Simulation summary

Task: estimate the GGA-PBEsol result for the (010) surface of Hf2WTiO8 (Immm) (10.0 Å film).
Answer: density of states within about 0.2 eV of the Fermi energy 0.278 states/eV per atom, spin polarization P close to the Fermi level 74.70 % and largest atomic spin magnetic moment 0.837 μB

Task: estimate the GGA-PBEsol result for YCr6Ge6(10-11) (No. 191) (slab thickness = 7.7 Å) (remark: doubtful).
Answer: density of states within about 0.2 eV of the Fermi energy 0.790 states/eV per atom, spin polarization P close to the Fermi level 7.65 % and largest atomic spin magnetic moment 1.024 μB

Task: estimate the GGA-PBEsol result for W2Al(11-20) (No. 164) (slab thickness = 8.9 Å).
Answer: density of states within about 0.2 eV of the Fermi energy 0.718 states/eV per atom

Task: estimate the r²SCAN result for the (010) surface of NbW3Mo6 (P21/m) (6.7 Å film).
Answer: density of states within about 0.2 eV of the Fermi energy 0.896 states/eV per atom

Task: estimate the HSE03 result for the (010) surface of IrCu (C2/m) (8.0 Å film).
Answer: density of states within about 0.2 eV of the Fermi energy 0.604 states/eV per atom

Q: What does HSE give for Ti2PtNi2 (No. 127)?
A: The density of states within about 0.2 eV of the Fermi energy is 0.330 states/eV per atom.

Q: What does r²SCAN give for D024 ZrPd3(10-11) (slab thickness = 9.7 Å)?
A: The density of states within about 0.2 eV of the Fermi energy is 0.445 states/eV per atom.

Q: What does HSE give for a thin (001)-oriented layer of Sc6Ag5Sn (thickness ≈ 7 Å, indexed as {110} in the underlying cubic cell, Cd substituted for the outermost Ag)?
A: The density of states within about 0.2 eV of the Fermi energy is 0.764 states/eV per atom.

Task: estimate the LDA result for Mg4IrPtSi2(11-20) (No. 187) (slab thickness = 6.3 Å).
Answer: density of states within about 0.2 eV of the Fermi energy 0.440 states/eV per atom

Q: What does SOGGA give for Co5NiGa6(010) (No. 65) (slab thickness = 6.0 Å)?
A: The density of states within about 0.2 eV of the Fermi energy is 0.796 states/eV per atom and the largest atomic spin magnetic moment is 0.001 μB.

Q: What does r²SCAN give for Co2AgCu2Al5(010) (No. 8) (slab thickness = 8.0 Å)?
A: The density of states within about 0.2 eV of the Fermi energy is 0.440 states/eV per atom.

Task: estimate the r2SCAN+SOC result for LaGa4Al(110) (No. 63) (slab thickness = 8.6 Å) (remark: doubtful).
Answer: density of states within about 0.2 eV of the Fermi energy 0.245 states/eV per atom

Task: estimate the HISS result for Ti3Se4(110) (No. 12) (slab thickness = 13.3 Å).
Answer: density of states within about 0.2 eV of the Fermi energy 0.358 states/eV per atom

Task: estimate the LDA result for AgSn(110) (No. 87) (slab thickness = 7.5 Å).
Answer: density of states within about 0.2 eV of the Fermi energy 0.414 states/eV per atom

Q: What does PBEsol+SOC give for CrAl3(0001) (No. 194) (slab thickness = 6.8 Å)?
A: The density of states within about 0.2 eV of the Fermi energy is 0.683 states/eV per atom, the largest atomic spin magnetic moment is 2.025 μB and the largest single-atom μ_orb (magnitude) is 0.011 μB.

Task: estimate the LDA result for V7Co6(10-11) (No. 166) (slab thickness = 8.0 Å).
Answer: density of states within about 0.2 eV of the Fermi energy 1.515 states/eV per atom